Calculated properties

- Ca-Hf co-doped wurtzite AlN with 16.7% Ca and 16.7% Hf on the cation sites, (0001)-oriented film at +2% biaxial strain, single Al₃₂Ca₈Hf₈N₄₈ special quasirandom structure, lowest unconstrained polarization-switching path found for 48 formula units: r2SCAN+rVV10 (remark: not checked against measurements) barrier height for polarization switching 41.1 meV per formula unit
- Sr-Hf co-doped wurtzite GaN with 8.33% Sr and 8.33% Hf on the cation sites, no applied stress, one quasirandom Ga₄₀Sr₄Hf₄N₄₈ supercell, lowest-energy route found for polarity inversion of 48 f.u., path unconstrained: r2SCAN meta-GGA (remark: not checked against measurements) barrier height for polarization switching 84.8 meV per formula unit
- Ca-Si co-doped wurtzite GaN with 8.33% Ca and 8.33% Si on the cation sites, biaxially strained (0%) (0001) film, single Ga₄₀Ca₄Si₄N₄₈ SQS, coherent polarization reversal through the layered hexagonal phase: r2SCAN+rVV10 (remark: not checked against measurements) barrier height for polarization switching 547.8 meV per formula unit, ΔE between final and initial polarization states, E_final − E_initial, with dopants kept on their original sites 0.4 meV per formula unit, spontaneous polarisation along c, taken as half the switched charge 132.5 μC cm⁻²
- Hf₀.₅Zr₀.₅O₂:Ba (Pca2₁, 6.25% cation-site substitution, 3.12% of O sites vacant for charge balance), (111)-oriented film at 0% biaxial strain, single Hf₁₅Zr₁₅Ba₂O₆₂ special quasirandom structure, lowest unconstrained polarization-switching path found for 32 formula units: r2SCAN meta-GGA (remark: not checked against measurements; the path passes a structure below both polar states) barrier height for polarization switching 28.5 meV per formula unit